Crystal & Space group & Theory & Result \\
\hline
BiScS3 & R3c, #161 & r2SCAN+rVV10 & density ρ 4.91 g/cm3; formation energy with respect to competing phases 40 meV/atom; E_coh per atom 4.47 eV/atom \\
BiNiO4 & I4_1md, #109 & r2SCAN+U & density ρ 7.82 g/cm3; formation energy with respect to competing phases 97 meV/atom \\
PbHf(BO3)2 & R-3, #148 & r²SCAN & density ρ 6.80 g/cm3; formation energy with respect to competing phases -4 meV/atom; E_coh per atom 6.59 eV/atom \\
TlHfTe2 & R-3m & r²SCAN & density ρ 8.35 g/cm3; formation energy with respect to competing phases 62 meV/atom; E_coh per atom 3.94 eV/atom; Fermi-level density of states 0.66 per eV per atom \\